Al(iPr-amd)(C2H5)2 adsorbed on Al/Ni-terminated NiAl(110), iPr-amd: N,N'-diisopropylacetamidinate; detailed balance with unit sticking on rev-vdW-DF2 (remark: this method missed its lab check on binding energies); log10 of the rate constant for desorption in s⁻¹ at 200 °C: 9.3; log10 of the rate constant for desorption in s⁻¹ at 300 °C: 10.9; log10 of the rate constant for desorption in s⁻¹ at 400 °C: 12.0
NO/Ir(211); detailed balance with unit sticking on rev-vdW-DF2 (remark: this method missed its lab check on binding energies); log10 of the rate constant for desorption in s⁻¹ at 200 °C: -14.3; log10 of the rate constant for desorption in s⁻¹ at 300 °C: -9.1; log10 of the rate constant for desorption in s⁻¹ at 400 °C: -5.4
CH2CO adsorbed on Mo(110); detailed balance with unit sticking on r2SCAN+rVV10//rev-vdW-DF2 (remark: the same calculation in rev-vdW-DF2 missed its lab check on binding energies); log10 of the rate constant for desorption in s⁻¹ at 200 °C: -14.2; log10 of the rate constant for desorption in s⁻¹ at 300 °C: -8.6; log10 of the rate constant for desorption in s⁻¹ at 400 °C: -4.7
RhCp(CO)2 adsorbed on Rh(111); detailed balance with unit sticking on RPBE//rev-vdW-DF2 (remark: the same calculation in rev-vdW-DF2 missed its lab check on binding energies); log10 of the rate constant for desorption in s⁻¹ at 200 °C: 3.6; log10 of the rate constant for desorption in s⁻¹ at 300 °C: 6.1; log10 of the rate constant for desorption in s⁻¹ at 400 °C: 7.8
HCl* on Si-terminated C54-TiSi2(111); detailed balance with unit sticking on rev-vdW-DF2 (remark: this method missed its lab check on binding energies); log10 of the rate constant for desorption in s⁻¹ at 200 °C: 11.9; log10 of the rate constant for desorption in s⁻¹ at 300 °C: 12.1; log10 of the rate constant for desorption in s⁻¹ at 400 °C: 12.3
cyclo[CH2CH2CH2CHCH] adsorbed on Si-terminated TaSi2(10-12); detailed balance with unit sticking on rev-vdW-DF2 (remark: this method missed its lab check on binding energies); log10 of the rate constant for desorption in s⁻¹ at 200 °C: 7.5; log10 of the rate constant for desorption in s⁻¹ at 300 °C: 9.3; log10 of the rate constant for desorption in s⁻¹ at 400 °C: 10.6
AlCl3/W(110); detailed balance with unit sticking on r2SCAN+rVV10//rev-vdW-DF2 (remark: the same calculation in rev-vdW-DF2 missed its lab check on binding energies; some starts fell apart, so it may be short-lived); log10 of the rate constant for desorption in s⁻¹ at 200 °C: -12.1; log10 of the rate constant for desorption in s⁻¹ at 300 °C: -7.2; log10 of the rate constant for desorption in s⁻¹ at 400 °C: -3.8
Hdmap adsorbed on Ni(111), Hdmap: 1-dimethylamino-2-propanol; detailed balance with unit sticking on rev-vdW-DF2 (remark: this method missed its lab check on binding energies); log10 of the rate constant for desorption in s⁻¹ at 200 °C: 6.7; log10 of the rate constant for desorption in s⁻¹ at 300 °C: 8.6; log10 of the rate constant for desorption in s⁻¹ at 400 °C: 9.9
SiO adsorbed on Al-terminated γ-TiAl(110); detailed balance with unit sticking on RPBE//rev-vdW-DF2 (remark: the same calculation in rev-vdW-DF2 missed its lab check on binding energies; some starts fell apart, so it may be short-lived); log10 of the rate constant for desorption in s⁻¹ at 200 °C: -7.1; log10 of the rate constant for desorption in s⁻¹ at 300 °C: -3.0; log10 of the rate constant for desorption in s⁻¹ at 400 °C: -0.2
AlI(CH3CH(CH2)CH3)2 adsorbed on the mixed Al–Sc termination of Al3Sc(111); detailed balance with unit sticking on rev-vdW-DF2 (remark: this method missed its lab check on binding energies; an adsorbate has partly split; some starts fell apart, so it may be short-lived); log10 of the rate constant for desorption in s⁻¹ at 200 °C: -2.7; log10 of the rate constant for desorption in s⁻¹ at 300 °C: 1.0; log10 of the rate constant for desorption in s⁻¹ at 400 °C: 3.6
HN(CH3)2(ads) on CoSi2(110) with Co/Si termination; detailed balance with unit sticking on optB88-vdW//rev-vdW-DF2 (remark: the same calculation in rev-vdW-DF2 missed its lab check on binding energies); log10 of the rate constant for desorption in s⁻¹ at 200 °C: 4.5; log10 of the rate constant for desorption in s⁻¹ at 300 °C: 6.6; log10 of the rate constant for desorption in s⁻¹ at 400 °C: 8.1
SiCl2F2 adsorbed on Si-terminated PtSi(011) (axes b < a < c); detailed balance with unit sticking on optB88-vdW//rev-vdW-DF2 (remark: the same calculation in rev-vdW-DF2 missed its lab check on binding energies); log10 of the rate constant for desorption in s⁻¹ at 200 °C: 12.0; log10 of the rate constant for desorption in s⁻¹ at 300 °C: 12.6; log10 of the rate constant for desorption in s⁻¹ at 400 °C: 13.0
NbI4 on Si-terminated NbSi2(10-12); detailed balance with unit sticking on optB88-vdW//rev-vdW-DF2 (remark: the same calculation in rev-vdW-DF2 missed its lab check on binding energies; the surface itself rearranges); log10 of the rate constant for desorption in s⁻¹ at 200 °C: -22.3; log10 of the rate constant for desorption in s⁻¹ at 300 °C: -15.2; log10 of the rate constant for desorption in s⁻¹ at 400 °C: -10.3
Al(N(CH3)2)F2 adsorbed on Al/Ir-terminated IrAl(110); detailed balance with unit sticking on r2SCAN+rVV10//rev-vdW-DF2 (remark: the same calculation in rev-vdW-DF2 missed its lab check on binding energies); log10 of the rate constant for desorption in s⁻¹ at 200 °C: -11.5; log10 of the rate constant for desorption in s⁻¹ at 300 °C: -6.3; log10 of the rate constant for desorption in s⁻¹ at 400 °C: -2.7
Ru(Me-amd)2(CO)2 adsorbed on Ru(10-11), Me-amd: N,N'-dimethylacetamidinate; detailed balance with unit sticking on r2SCAN+rVV10//rev-vdW-DF2 (remark: the same calculation in rev-vdW-DF2 missed its lab check on binding energies; some starts fell apart, so it may be short-lived); log10 of the rate constant for desorption in s⁻¹ at 200 °C: -40.8; log10 of the rate constant for desorption in s⁻¹ at 300 °C: -29.3; log10 of the rate constant for desorption in s⁻¹ at 400 °C: -21.2
CO2 adsorbed on Mo/Si-terminated tetragonal MoSi2(110); detailed balance with unit sticking on optB88-vdW//rev-vdW-DF2 (remark: the same calculation in rev-vdW-DF2 missed its lab check on binding energies); log10 of the rate constant for desorption in s⁻¹ at 200 °C: 6.8; log10 of the rate constant for desorption in s⁻¹ at 300 °C: 8.6; log10 of the rate constant for desorption in s⁻¹ at 400 °C: 9.7
CO2 adsorbed on Si-terminated ZrSi2(021) (axes c < a < b); detailed balance with unit sticking on rev-vdW-DF2 (remark: this method missed its lab check on binding energies); log10 of the rate constant for desorption in s⁻¹ at 200 °C: 8.4; log10 of the rate constant for desorption in s⁻¹ at 300 °C: 9.8; log10 of the rate constant for desorption in s⁻¹ at 400 °C: 10.8
Al-terminated RuAl(100) slab carrying adsorbed Al(N(CH3)2)F2; detailed balance with unit sticking on r2SCAN+rVV10//rev-vdW-DF2 (remark: the same calculation in rev-vdW-DF2 missed its lab check on binding energies); log10 of the rate constant for desorption in s⁻¹ at 200 °C: -15.0; log10 of the rate constant for desorption in s⁻¹ at 300 °C: -9.2; log10 of the rate constant for desorption in s⁻¹ at 400 °C: -5.1
POF3/Co(0001); detailed balance with unit sticking on r2SCAN+rVV10//rev-vdW-DF2 (remark: the same calculation in rev-vdW-DF2 missed its lab check on binding energies; some starts fell apart, so it may be short-lived); log10 of the rate constant for desorption in s⁻¹ at 200 °C: 10.9; log10 of the rate constant for desorption in s⁻¹ at 300 °C: 11.6; log10 of the rate constant for desorption in s⁻¹ at 400 °C: 12.1
AlFI2(ads) on CoAl(110) with Al/Co termination; detailed balance with unit sticking on rev-vdW-DF2 (remark: this method missed its lab check on binding energies; an adsorbate has partly split; some starts fell apart, so it may be short-lived); log10 of the rate constant for desorption in s⁻¹ at 200 °C: -19.1; log10 of the rate constant for desorption in s⁻¹ at 300 °C: -12.8; log10 of the rate constant for desorption in s⁻¹ at 400 °C: -8.4
SiH3CH2CHCH2 adsorbed on δ-Ni2Si(100) (b < a < c setting) with Ni termination; detailed balance with unit sticking on RPBE//rev-vdW-DF2 (remark: the same calculation in rev-vdW-DF2 missed its lab check on binding energies); log10 of the rate constant for desorption in s⁻¹ at 200 °C: 2.1; log10 of the rate constant for desorption in s⁻¹ at 300 °C: 5.1; log10 of the rate constant for desorption in s⁻¹ at 400 °C: 7.1